First-principles data

Nb5RuSiGe [Pmm2], 1/1 SL by r2SCAN+D3(BJ)-ATM → average volume per atom 15.9 A^3/atom
YSeF [C2/m] by DFT-r2SCAN → m_e* 0.72 m_e
Cu3Ag3Al2 [Pmm2], 1 + 1 superlattice by SevenNet-l3i5 (machine-learned potential) → compression modulus 111 GPa
VWB4 [Pmmm], 1/1 SL by PET-MAD-S 1.6 (machine-learned potential) → compression modulus 252 GPa
ordered Mg0.75Zn0.25S [P-43m] by HSE03 → median of the energy distribution of optical transitions 7.913 eV
KEuO2 [R-3m] by DFT-r2SCAN → net spin moment 1.50 Bohr magnetons per atom
Fe2CoNi4W [P4/mmm], 2 + 2 superlattice by DFT-PBEsol → mass per unit volume 11.08 g/cc, average nearest-neighbor distance ⟨d_NN⟩ 2.459 Å, cell parameter a 3.477 Å, unit cell dimension c 14.60 Å, average nearest-neighbor distance around W (CN = 12) 2.523 Å, average nearest-neighbor distance around Co (CN = 12) 2.478 Å
GeSeS [Pmmn], 4/4 SL by DFT-r2SCAN → onset of the high-absorption region (α ≥ 10/μm) 3.159 eV, reflectance at 589 nm 23.55 %, RI at 589 nm 2.874, extinction coefficient κ (λ = 589 nm) 0.171, RI at 193 nm 2.211, extinction coefficient κ (λ = 193 nm) 1.881
TaNi3Ga2 [P4/mmm] by r2SCAN-L → average DOS within approximately ±0.4 eV of the Fermi level 0.687 states/eV per atom
LiYbAg2SbP [P3m1], 1/1 SL by DFT-PBEsol → average volume per atom 19.0 A^3/atom
Ca2Eu2As2O [Cmm2], 2/2 SL by DFT-PBEsol → mean nearest-neighbor distance d_NN(Ca) 2.455 Å
Nb6CoRh [Pm-3], 1/1 SL by DFT (LDA) (remark: doubtful: it includes the strain energy of another functional's geometry) → ΔH_f -0.16 eV/atom
MnCu [Pmmm], 1 + 1 superlattice by DFT-PBEsol → net spin moment 0.36 Bohr magnetons per atom
Po3Bi2, two-dimensional (2D) nanosheet, bilayer, 180° twist, Po above subsurface Po by DFT (LDA) (remark: doubtful) → ionisation energy 4.82 eV
Sr2CaMgCd2Sb2As2 [Cm] by DFT-PBEsol → hole eff. mass (directional harmonic avg.) 0.146 m_e
Zr2SiGe [P21/c], 2 + 2 superlattice by MS-PBEl → calculated band gap E_g 0.00 eV
SnHgSe2, two-dimensional (2D) nanosheet, 2L, θ = 0°, Se-over-hollow registry by r2SCAN+D3(BJ) → interlayer binding energy E_b of the two sheets 0.284 J/m^2
Cr3Mo3Si2 [R32], 1/1 SL by mBEEF → average volume per atom 12.7 A^3/atom
Ni2Cu [P-3m1] by r2SCAN+SOC → average DOS within approximately ±0.4 eV of the Fermi level 0.978 states/eV per atom, largest local magnetic moment (spin contribution) 0.630 μB, maximum absolute local orbital moment 0.045 μB
Sr3Pb3Sn2O2 [R-3m], 1/1 SL by DFT (LDA) (remark: doubtful: it includes the strain energy of another functional's geometry) → ΔH_f -1.08 eV/atom
Ta2Nb5V5 [P2/m], 1/1 SL by DFT (LDA) (remark: doubtful: it includes the strain energy of another functional's geometry) → ΔH_f 0.10 eV/atom
SnBiSe3 [P21/m] by r2SCAN+rVV10 → average DOS within approximately ±0.4 eV of the Fermi level 0.386 states/eV per atom
V2Ru2CoNiPt2 [Pmmm], 1/1 SL by MACE-MPA-0 (machine-learned potential) → shear modulus (VRH average) 137.3 GPa, E_VRH 347.3 GPa, VRH Poisson's ratio 0.265, longitudinal wave velocity of the polycrystalline aggregate 5.819 km/s, speed of sound (shear waves, polycrystal) 3.292 km/s, Θ_D (elastic) 460.0 K
CuGeAsS [R3m] by SCAN+rVV10 (remark: doubtful: it includes the strain energy of another functional's geometry) → ΔH_f -0.27 eV/atom
TiTaRuCo3 [R3m] by DFT-r2SCAN → cell parameter a 4.728 Å, unit cell dimension c 11.98 Å, mass per unit volume 10.88 g/cc, average nearest-neighbor distance ⟨d_NN⟩ 2.504 Å, average nearest-neighbor distance around Co (CN = 6) 2.382 Å
ZrScAl [P3m1], 4 + 4 superlattice by DFT-PBEsol → ΔH_f -0.35 eV/atom
YLuLa6O2 [Pmma], 2/2 SL by SevenNet-l3i5 (machine-learned potential) → compression modulus 54 GPa
BaSrAu3Al4As [Pmm2], 1/1 SL by DFT-HSE06 → calculated band gap E_g 0.00 eV
Sr4BiSbBr2 [P21/m], 2 + 2 superlattice by DFT-r2SCAN → hole eff. mass (directional harmonic avg.) 0.538 m_e
BaLiAgGa [P21/m], 2/2 SL by mBEEF → average DOS within approximately ±0.4 eV of the Fermi level 0.560 states/eV per atom
NiPtAl4 [P4/mmm], 1/1 SL by DFT-PBEsol → average volume per atom 16.0 A^3/atom
MnPtNi6 [P4/mmm], 2/2 SL by DFT-HSE06 → calculated band gap E_g 0.00 eV